Simulation summary

PbHgTe2 in P4/mmm, with the lattice vectors of CdHgTe2 | PBEsol+D3(BJ) (remark: doubtful) | density of states within about 0.2 eV of the Fermi energy: 0.413 states/eV per atom | average Fermi velocity: 6.251 10⁵ m/s
BaCuP in P63/mmc, uniaxial [0001] strain of +1% | DFT (PBE) | density of states within about 0.2 eV of the Fermi energy: 0.225 states/eV per atom
Zr6CN3 in R3, -4.5% (0001) biaxial strain | DFT (PBEsol) | density of states within about 0.2 eV of the Fermi energy: 0.631 states/eV per atom
Mo2Ni in P-3m1, with the lattice vectors of Ru2Ni | DFT (PBEsol) | density of states within about 0.2 eV of the Fermi energy: 0.953 states/eV per atom | average Fermi velocity: 3.964 10⁵ m/s | isotropically averaged Drude plasma energy: 7.058 eV | in-plane Drude plasma frequency: 8.214 eV | unscreened plasma frequency along c: 3.811 eV | ρ × λ (directional average): 5.621 10⁻¹⁶ Ω m²
Zr2PbO3 in P-6m2, under an applied pressure of 9 GPa | DFT (LDA) | density of states within about 0.2 eV of the Fermi energy: 0.450 states/eV per atom
Pb2BiTaO6 in P4/mmm | TPSS | density of states within about 0.2 eV of the Fermi energy: 0.171 states/eV per atom
Sr2NbTiO6 in P4/mmm, +0.5% (001) biaxial strain | PW91 | density of states within about 0.2 eV of the Fermi energy: 0.215 states/eV per atom
CsCl-type ruthenium aluminide, -1.5% (111) biaxial strain | WC+SOC | density of states within about 0.2 eV of the Fermi energy: 0.748 states/eV per atom | average Fermi velocity: 5.718 10⁵ m/s
WZrS4 in P-6m2, +3% biaxial strain parallel to (0001), zero out-of-plane strain | DFT (LDA) (remark: doubtful: the k-mesh, or the interpolation on it, may be too coarse) | density of states within about 0.2 eV of the Fermi energy: 0.198 states/eV per atom
hexagonal FeTe in P63/mmc, +0.5% uniaxial strain along [0001] | PBE+rVV10L | density of states within about 0.2 eV of the Fermi energy: 0.832 states/eV per atom | average Fermi velocity: 3.481 10⁵ m/s | near-E_F spin polarization: -8.93 % | maximum local spin moment: 1.550 μB; vs experiment: unstrained FeTe (P4/nmm): ordered moment 2.3 μB (for Fe, approximate)
CdSnAsBi in R3m | PW91 (remark: doubtful) | density of states within about 0.2 eV of the Fermi energy: 0.073 states/eV per atom
Li5Sb in R32, +1.6% (0001) biaxial strain | WC | density of states within about 0.2 eV of the Fermi energy: 0.404 states/eV per atom
SrHf3O6 in P4/mmm, on the lattice of SrTi3O6 | DFT (PBEsol) | density of states within about 0.2 eV of the Fermi energy: 0.498 states/eV per atom
CoPdGe in P4/nmm | DFT (PBEsol) | density of states within about 0.2 eV of the Fermi energy: 0.975 states/eV per atom | near-E_F spin polarization: -56.56 % | maximum local spin moment: 0.493 μB
TiNbSi4 in Amm2 | DFT (PBEsol) | density of states within about 0.2 eV of the Fermi energy: 0.413 states/eV per atom
B2 rhodium aluminide | DFT (PBEsol) | density of states within about 0.2 eV of the Fermi energy: 0.266 states/eV per atom | average Fermi velocity: 5.692 10⁵ m/s | arithmetic mean of the Voigt and Reuss shear moduli: 100.3 GPa | Hill Young's modulus E_H: 260.2 GPa | C11: 315.5 GPa | C12: 162.3 GPa